Calculated properties

| crystal | system | method | remark | energy barrier relative to the adsorbed reactants [eV] | transition state energy E_TS referenced to the non-interacting reactants [eV] | reverse activation energy relative to the adsorbed products [eV] | largest energy rise from any state to any later state along the reaction coordinate, including product desorption [eV] |
|---|---|---|---|---|---|---|---|
| α-cristobalite SiO2(101) with 4.9 single silanols per nm² | reaction Sn-O-H* + GaMe3 → Sn-O-GaMe2* + CH4 (next cycle's ligand exchange; following O-H* + SnCl4 → O-SnCl3* + HCl and then O-SnCl3* + H2O → O-SnCl2(OH)* + HCl and then O-SnCl2(OH)* + H2O → O-SnCl(OH)2* + HCl and then O-SnCl(OH)2* + H2O → O-Sn(OH)3* + HCl; the grafted Sn is bonded to one O and one OH of the surface), 1.63 nm² cell | RPBE//r²SCAN+rVV10 | r2SCAN+rVV10 missed its lab check on barriers; the starting surface has a lower form | 0.46 | 0.57 | 1.40 | 0.57 |